First-principles data

rutile TiO₂ (P4₂/mnm, No. 136), substitutional W on the Ti site, charge 0, spin 1, about Cs symmetry, nucleus: Ti with 6 O at 1.99 to 2.06 Å, with the most spin / PBEsol on HSE06 geometries (remark: hardly checked against measurements for such a metal; much of the isotropic part may be the PAW potential's error; the orbital term is left out, and may be large) / ⁴⁷Ti isotropic hyperfine coupling constant: 6.87 MHz
an adatom of Al on the Se face on free-standing monolayer WSSe (Janus 2H) / rev-vdW-DF2 (remark: not checked against measurements) / formation energy of the neutral defect relative to bulk fcc Al: 2.35 eV
orthorhombic YF₃, interstitial Ar atom / r2SCAN meta-GGA (remark: this charge state isn't settled) / shortest Ar–Y separation, defect charge +2: 2.64 Å
Ta (Im-3m), randomly placed Re atoms on Ta sites, 12.0 per 100 lattice sites / r2SCAN on PBEsol geometries / rough proportion of the projected density of states (PDOS) at the Fermi energy due to tantalum: 94 % / rough proportion of the projected density of states (PDOS) at the Fermi energy due to rhenium: 6 %